Computed values

Co$_{3}$Pd$_{5}$ intermetallic [Cmmm, #65] by r²SCAN → electrons per atom (filled shells, Co 3d) 7.6, band centre from the Fermi level (filled shells, Co 3d) -2.70 eV, electrons per atom (filled shells, Pd 4d) 9.3, band centre from the Fermi level (filled shells, Pd 4d) -3.09 eV